Calculated properties

According to r²SCAN+rVV10, clean AlN(10-10) with adsorbed NH3 (coverage 1.08 × 10¹⁴ cm⁻², molecular state) has a net charge of the adsorbed species by Bader partitioning of -0.04 e and a shift in the local vacuum level above the surface upon adsorption of -0.86 eV.
At the rev-vdW-DF2//r²SCAN+rVV10 level, tetrakis(dimethylamido)hafnium adsorbed on a full inhibitor layer of (dimethylamino)trimethylsilane (bound by SiMe3(NMe2) + H* → SiC3H9* + C2H7N; 3.4 per nm²) on amorphous InGaZnO4 with 6.9 OH per nm² (1.16 nm² cell) (remark: not checked against measurements; one patch of a glass that a learned potential made; the slab has a lower form) shows a ΔE_ads for the molecularly adsorbed state (negative = stable) of -0.56 eV.
At the HSE06 ΔSCF on r²SCAN geometries level, Ga_i in Si (elemental silicon) (charge +1, atom: Si with 4 Si at 2.35 to 2.43 Å and 1 Ga at 2.49 Å, 2.5 Å from the defect) (remark: such values missed their lab check; one k-point can split like atoms by about 0.3 eV; the frozen core may make Si's shifts 10 to 20% too large) shows a Si 2p XPS chemical shift relative to the defect-free host of 0.63 eV.
According to r²SCAN + T-matrix and Boltzmann transport, Sc on Hf's site in monoclinic HfO2 (P21/c) (charge -1, no free-carrier scattering, 1e20 defects/cm³) (remark: this method missed its lab check on dopants that give free carriers; the defect's scattering is probably a little low; the host's anharmonic force constants fit less well than usual) has an average rate of phonon scattering by defects at 1.5 THz of 0.74 ns⁻¹, an average rate of phonon scattering by defects at 2 THz of 2.2 ns⁻¹, an average rate of phonon scattering by defects at 3 THz of 14 ns⁻¹, an average rate of phonon scattering by defects at 4 THz of 43 ns⁻¹, an average rate of phonon scattering by defects at 6 THz of 53 ns⁻¹ and an average rate of phonon scattering by defects at 8 THz of 46 ns⁻¹.
According to transition-state theory with Eckart tunneling on ωB97M-V//ωB97X-D3(BJ), the ligand-exchange pathway from TaF5 + SiH2Cl2 to TaHF4 + SiHCl2F in the gas phase (remark: not checked against measurements) has a base-10 logarithm of the high-pressure-limit probability of reaction per collision at 100 °C of -14.0, a base-10 logarithm of the high-pressure-limit probability of reaction per collision at 200 °C of -12.2, a base-10 logarithm of the high-pressure-limit probability of reaction per collision at 300 °C of -11.1 and a base-10 logarithm of the high-pressure-limit probability of reaction per collision at 400 °C of -10.2.
According to r²SCAN-D4//ωB97X-D3(BJ), the gas-phase dissociative electron attachment e⁻ + SbCl2(OEt) → SbCl2⁻ + OEt (remark: not checked against measurements; a ground state's spin is unsure; a structure keeps a stray imaginary mode) has a reaction threshold energy from thermochemistry at 0 K of 1.19 eV.
According to B3LYP-D4/C-PCM, the first-formed intermediate of the etch step in which aqueous HF2⁻ breaks the Si-N linkage of the silicon nitride model compound SiF3-NHSi(OH)3 (3 further explicit waters, etchant at 1 mol/L, associative path; at this point: adduct) has a Si–N distance to the leaving group of 1.719 Å.
According to rev-vdW-DF2, cyclic C(CHC)CCCHCHCH adsorbed on the Ru(0001) surface (remark: this method missed its lab check) has an E_f (vs. CH4(g), H2(g)) of 7.65 eV.
At the hybrid DFT (HSE06) level, O_i in ZnO (zinc monoxide) (+1 charge state, S = 1/2, symmetry close to C1) shows a sum of O atomic spin populations of 0.96 electrons and a sum of Zn atomic spin populations of 0.04 electrons.
At the r²SCAN+rVV10 level, the SiH3 adsorption complex on OH-covered amorphous SiO2, with 4.1 OH groups/nm² (coverage 0.69 × 10¹⁴ cm⁻², molecular state) (remark: one small patch, and a learned potential made the glass; the surface is metastable, as it has a lower form) shows a deformation energy of the substrate of 0.01 eV, a deformation energy of the adsorbate of 0.01 eV, an interaction term of the adsorption energy, with adsorbate and surface in their deformed geometries of -0.36 eV, a non-local van der Waals contribution to the adsorption energy of -0.14 eV, a ΔE_ZPE on adsorption of 0.04 eV and a maximum harmonic frequency of the adsorbate of 2283 1/cm.
According to transition-state theory on HSE06-D3(BJ)//r²SCAN+rVV10, the reaction H2O(g) → OH* + H* (dissociative adsorption) at the two atoms of one dimer (bare Ge and bare Ge) on otherwise H-covered Si(001)-2×1 (2.36 nm² cell) (remark: r2SCAN+rVV10 missed its lab check on barriers) has a decadic logarithm of the rate per available site in 1/s, from the gas phase over the barrier, at 1 Torr and 400 °C of 1.0, a decadic logarithm of the rate per available site in 1/s, from the gas phase over the barrier, at 1 Torr and 600 °C of 1.3, a decadic logarithm of the rate per available site in 1/s, from the gas phase over the barrier, at 1 Torr and 800 °C of 1.6, a decadic logarithm of the rate per available site in 1/s, from the gas phase over the barrier, at 1 Torr and 1000 °C of 1.8, a base-10 logarithm of the rate constant (s⁻¹) at 400 °C, with the adsorbed state as the initial state of 7.0 and a base-10 logarithm of the rate constant (s⁻¹) at 600 °C, with the adsorbed state as the initial state of 8.1.
According to r²SCAN with a full core hole, an O atom (neighbours Ga at 1.85 Å (which has 4 O), Ga at 1.88 Å (3 O), Zn at 2.01 Å (5 O); 2.78 Å from the defect) at an O vacancy (charge 0; the missing O was bonded to 1 In, 1 Ga and 1 Zn; nearest metals Ga at 1.4 Å, In at 1.8 Å, Zn at 2.5 Å, In at 3.5 Å and In at 3.5 Å) in In-Ga-Zn oxide (amorphous, 1:1:4 metal atomic ratio) (remark: such values missed their lab check; a learned potential made the glass) has an E_onset(with defect) − E_onset(without defect) for the same atom's O K-edge absorption of -0.24 eV and an O K-edge XANES centroid shift (same atom, with defect minus without) of -0.14 eV.
At the hybrid DFT (HSE06) level, an O vacancy near the interface of amorphous Al2O3 on amorphous SiO2 (2.1 Å into the amorphous Al2O3 from interface 1, at a site bonded to 3 Al, Fermi level at the VBM of amorphous Al2O3, against O2 molecules) (remark: one site in one model; not checked against measurements) shows an E^f (q = +1) of 3.02 eV and an E^f (q = 0) of 6.38 eV.
At the DD-PBE0 level, interstitial O in amorphous In-Ga-Zn-O with an In:Ga:Zn atomic ratio of 2:3:1 (peroxide site, bond lengths at q = 0: O–In 2.10 and 2.13 Å on one end, O–Ga 1.91 Å and O–In 2.33 Å on the other, E_F = E_C, μ_O = ½E(O2)) (remark: a learned potential made the glass; not checked against measurements, and a related check on crystals missed; one site in one model) shows a defect formation energy E^f[X^q] for q = 0 of 1.04 eV and a defect formation energy E^f[X^q] for q = -2 of -1.83 eV.
According to PBEsol + a Boltzmann size-effect model, C40 NbSi2 (P6222) (averaged over orientations, single crystal with fully diffuse surfaces) (remark: not checked against measurements; its bulk resistivity comes from a calculation that missed its lab check) has a 295 K resistivity of a square nanowire, 5 nm × 5 nm cross-section of 75.2 uOhm cm, a 295 K resistivity of a square nanowire, 10 nm × 10 nm cross-section of 54.6 uOhm cm, a 295 K resistivity of a square nanowire, 20 nm × 20 nm cross-section of 44.2 uOhm cm and a 295 K resistivity of a square nanowire, 50 nm × 50 nm cross-section of 38.1 uOhm cm.
At the r²SCAN+rVV10 on rescaled rev-vdW-DF2 geometries level, Hf substituting for one Al atom at a depth of 2.7 Å in Al-terminated γ-TiAl(110) (4-atom cell indexing) (remark: the same calculation in rev-vdW-DF2 missed its lab check on pure metals; the slab may have a lower magnetic state) shows an E_f(Hf_Al) with respect to solid Hf and Al of 1.60 eV and an E_segr from a like site at 5.5 Å depth to this site (negative if exothermic) of 0.00 eV.